First-principles data

Crystal, Symmetry, System, observed, Method, Remark, Result
titanium tin oxide (Ti3SnO), No. 63, (131) slab, -, r²SCAN, -, γ_surf 1.4 J/m²
Pd-Au-In compound Pd2Au3In3, No. 189, -, -, r²SCAN+rVV10, -, bulk modulus B 129 GPa
Lu-Co-Be compound LuCo3Be2, No. 191, -, -, GGA-PBEsol, -, calculated E_gap 0.0 eV
Zr5Sb3S(10-11) slab, No. 193, -, -, GGA-PBEsol, -, γ_surf 1.3 J/m²
ilmenite-type cadmium metagermanate, -, -, -, r²SCAN, -, "κ_lat along the a axis at 300 K from the phonon Boltzmann equation in r2SCAN 9.62 W m-1 K-1; κ_L along b at 300 K (r2SCAN, phonon BTE) 9.62 W m-1 K-1; κ_L along c at 300 K (r2SCAN-BTE) 7.36 W m-1 K-1; r2SCAN BTE mean free path Λ_50 at 50% thermal conductivity accumulation at 300 K 59.3 nm; κ_L (avg., isotopically pure, 300 K, r2SCAN-BTE) 9.02 W m-1 K-1; 4-phonon to total scattering rate ratio for heat-carrying modes (phonon BTE, r2SCAN, 300 K) 6.0 %"
Cu2CdSnSe2S2(100) slab, No. 5, -, -, r²SCAN+rVV10, may be polar, γ_surf 1.0 J/m²
Sr2CuGeSi2, No. 69, -, -, r²SCAN+rVV10, -, bulk modulus B 66 GPa
TmGaO3, P63cm, -, -, HSE, -, ρ 8.03 g/cc; formation energy with respect to competing phases 14 meV/atom
hafnium vanadium oxide (HfV2O6), No. 136, -, -, r²SCAN+U, -, shear modulus 116 GPa; tensile modulus 300 GPa
Dy-Hg compound DyHg6, No. 123, -, -, r²SCAN, -, ρ 13.07 g/cc; formation energy with respect to competing phases 25 meV/atom; density of states at the Fermi level 0.39 per eV per atom
Zr-Be compound ZrBe13, No. 226, -, -, r²SCAN, -, frequency of the highest optical mode at q = 0 neglecting LO–TO splitting 756 1/cm; lowest optical phonon frequency 172 1/cm; RMS phonon frequency 535 1/cm
lithium neodymium titanium oxide (LiNdTi2O6), No. 26, -, -, HSE, 4f levels left out, calculated E_gap 4.7 eV
La2O2S (lanthanum oxysulphide), No. 164, temperature: 300, "thermal conductivity = 0.05 W/(cm K), or 5 W/(m K) (hexagonal, single crystal)", "Boltzmann equation in PET-OMat, on a structure that the potential relaxed and DFT didn't", -, "mean LTC at 300 K (phonon Boltzmann equation, machine-learned force field) 8.53 W m-1 K-1; κ_L along the highest-κ_L direction (BTE, MLIP, 300 K) 9.32 W m-1 K-1; smallest principal value of the MLIP-based BTE lattice thermal conductivity tensor at 300 K 6.96 W m-1 K-1; lattice thermal conductivity anisotropy ratio κ_max/κ_min at 300 K (BTE, machine-learned potential) 1.34; average lattice thermal conductivity without isotope scattering at 300 K from the Boltzmann transport equation with a machine-learned interatomic potential 8.55 W m-1 K-1; mean relative phonon linewidth at 300 K (BTE, machine-learning potential) 2.07 %"
NiBe2, Fddd, -, -, "phonons alone in r²SCAN, at 300 K", -, conduction-electron mean free path at 300 K calculated with r2SCAN plus any correction for spin-orbit interaction 13.7 nm; phonon contribution to the electrical resistivity at 300 K 10.27 micro-ohm cm
sodium uranium selenide (Na2USe3), No. 12, -, -, r²SCAN+U, -, bulk modulus B 34 GPa
HfCoAl2, Cmcm, "(021) surface, no spin", -, r²SCAN, -, work function Φ 4.1 eV
indium telluride (In5Te6), No. 12, -, -, r²SCAN+rVV10, -, volume per atom 30 Å^3/atom
Ga2GeSe, No. 115, "start: r²SCAN, carriers: holes", -, G0W0 from r²SCAN, -, "minimum directional hole effective mass (G₀W₀) 0.27 m_0; m_h* (G0W0, heaviest direction) 0.51 m_0; assured valence-band density of states effective mass in the G0W0 approximation 0.29 m_0; G0W0 Fermi surface complexity factor for holes 0.9; assured hole complexity factor (G0W0) 0.9"
copper cadmium gallium telluride (CuCd2GaTe4), No. 82, (102) slab, -, r²SCAN+rVV10, -, γ_surf 0.4 J/m²
zircon-type ZrSiO4, -, -, -, r²SCAN, -, maximum over directions of the r2SCAN lattice thermal conductivity (LTC) at 300 K 24.16 W m-1 K-1
indium gallium aluminum oxide (InGaAl2O6), No. 15, -, -, r²SCAN, -, formation enthalpy -2.5 eV/atom
Nd-Zn compound Nd6Zn5, No. 71, -, -, r²SCAN, -, mean imaginary relative permittivity ε″ due to interband transitions in the 800–2500 nm range 32.0; mean absorption cross section per unit volume of a small sphere in water at wavelengths from 700 to 1350 nm 6.3 μm² per μm³; mean absorption cross section per unit volume of a small sphere in water at wavelengths from 400 to 700 nm 17.9 μm² per μm³
ordered In0.125Ga0.875As, No. 216, "temperature: 600, bands: hse06, carriers: holes, doping: 19", -, "AMSET without the carriers' screening of phonons (r²SCAN's bands fitted to HSE06's, without spin-orbit coupling)", -, "relative contribution of polar optical phonons to hole scattering in the pure crystal at 600 K 80 %; 1/τ_POP (holes, pure crystal, 600 K) 34.5 per ps; thermoelectric power from AMSET for 10¹⁹ holes/cm³ at 600 K 433 uV/K"
RbCO2N3, Pm, -, -, "a calculation of effective masses (r²SCAN on HSE06's structure, without spin-orbit coupling)", -, DOS effective mass of electrons m_de 2.68 m_0; density of states effective mass of holes m_dh 11.14 m_0; ⟨m_h*⟩ 8.40 m_0; minimum energy separation to the next conduction band for states near the CBM 2.66 eV; smallest principal value of the conduction-band effective mass tensor 2.76 m_0; electron effective mass in the heaviest direction 3.41 m_0
KCaV2F9, C2221, -, -, r²SCAN+U, -, shear modulus 25 GPa; tensile modulus 64 GPa
Ti-Nb-Bi compound Ti2NbBi, No. 131, -, -, GGA-PBEsol, -, total magnetic moment per atom 0.0 μB per atom
cobalt scandium chloride (CoSc7Cl12), No. 148, -, -, r²SCAN+rVV10, -, bulk modulus B 31 GPa
Cs2CrO4 (dicesium chromate), No. 62, -, -, HSE06 with independent particles, -, HSE06 Abbe number 24.4; electronic contribution to the relative permittivity from HSE06 bands at the independent-particle level 3.29; α at 193 nm based on the HSE06 electronic structure 43.85 per μm
Y2MoTe3O12, No. 62, -, -, r²SCAN+rVV10, -, DOS effective mass of electrons m_de 3.52 m_0; density of states effective mass of holes m_dh 3.66 m_0; minimum energy separation to the next conduction band for states near the CBM 0.00 eV; smallest principal value of the conduction-band effective mass tensor 0.99 m_0; electron effective mass in the heaviest direction 44.16 m_0; splitting between the spin-up and spin-down conduction band minima 0.00 eV
magnesium cadmium telluride (Mg2CdTe3), No. 119, -, -, r²SCAN+rVV10, -, bulk modulus B 40 GPa
YFe2Al10, Cmcm, "(021) surface, no spin", -, DFT-LDA, -, γ_surf 1.6 J/m²
BaSr2Ti2O7, I4/mmm, -, -, HSE, -, calculated lowest direct bandgap 3.57 eV; calculated band gap in the presence of spin-orbit coupling 3.38 eV; ρ 5.46 g/cc; formation energy with respect to competing phases 12 meV/atom